Within transition-state theory on r2SCAN+rVV10, a single Bi adatom at an A step (with a square microfacet) of Ag(111) (remark: this method missed its lab check on barriers) is found to have a Γ_edge per path for hops along the step foot at 25 °C of 4.8e+06 s⁻¹, a Γ_edge per path for hops along the step foot at 100 °C of 6.2e+07 s⁻¹, a Γ_edge per path for hops along the step foot at 250 °C of 1.2e+09 s⁻¹ and a Γ_edge per path for hops along the step foot at 400 °C of 5.8e+09 s⁻¹.
Sb adatom at a close-packed Au(100) step was studied in transition-state theory on r2SCAN+rVV10 (remark: this method missed its lab check on barriers), where its Γ_edge per path for hops along the step foot at 25 °C equals 50000 s⁻¹, its Γ_edge per path for hops along the step foot at 100 °C equals 1.8e+06 s⁻¹, its Γ_edge per path for hops along the step foot at 250 °C equals 1e+08 s⁻¹ and its Γ_edge per path for hops along the step foot at 400 °C equals 1e+09 s⁻¹.
Within transition-state theory on RPBE with PBEsol's prefactor, a single Ni adatom at a close-packed step of Rh(100) (remark: the same calculation in r2SCAN+rVV10 missed its lab check on barriers) is found to have a Γ_edge per path for hops along the step foot at 25 °C of 600 s⁻¹, a Γ_edge per path for hops along the step foot at 100 °C of 62000 s⁻¹, a Γ_edge per path for hops along the step foot at 250 °C of 1.2e+07 s⁻¹ and a Γ_edge per path for hops along the step foot at 400 °C of 2.3e+08 s⁻¹.
Within transition-state theory on PBEsol, Zr adatom at a close-packed V(110) step (remark: the same calculation in r2SCAN+rVV10 missed its lab check on barriers) is found to have a Γ_edge per path for hops along the step foot at 25 °C of 7.3e+08 s⁻¹, a Γ_edge per path for hops along the step foot at 100 °C of 3.6e+09 s⁻¹, a Γ_edge per path for hops along the step foot at 250 °C of 2.3e+10 s⁻¹ and a Γ_edge per path for hops along the step foot at 400 °C of 6.2e+10 s⁻¹.
Within transition-state theory on PBEsol, the isolated Ta adatom on Pd(111) at an A step (square microfacet) (remark: the same calculation in r2SCAN+rVV10 missed its lab check on barriers; the adatom is metastable, as it's lower once it enters or rearranges the surface) is found to have a Γ_edge per path for hops along the step foot at 25 °C of 0.0063 s⁻¹, a Γ_edge per path for hops along the step foot at 100 °C of 5.7 s⁻¹, a Γ_edge per path for hops along the step foot at 250 °C of 13000 s⁻¹ and a Γ_edge per path for hops along the step foot at 400 °C of 970000 s⁻¹.
Hf adatom at a close-packed Pt(100) step was studied in transition-state theory on r2SCAN+rVV10 (remark: this method missed its lab check on barriers; the adatom is metastable, as it's lower once it enters or rearranges the surface; the program warned about an electronic state), where its Γ_edge per path for hops along the step foot at 25 °C equals 0.0036 s⁻¹, its Γ_edge per path for hops along the step foot at 100 °C equals 3.6 s⁻¹, its Γ_edge per path for hops along the step foot at 250 °C equals 9500 s⁻¹ and its Γ_edge per path for hops along the step foot at 400 °C equals 750000 s⁻¹.
a single Sb adatom at an A step (with a square microfacet) of Zn(0001) was studied in transition-state theory on RPBE with r2SCAN+rVV10's prefactor (remark: the same calculation in r2SCAN+rVV10 missed its lab check on barriers), where its Γ_edge per path for hops along the step foot at 25 °C equals 13000 s⁻¹, its Γ_edge per path for hops along the step foot at 100 °C equals 600000 s⁻¹, its Γ_edge per path for hops along the step foot at 250 °C equals 4.8e+07 s⁻¹ and its Γ_edge per path for hops along the step foot at 400 °C equals 5.5e+08 s⁻¹.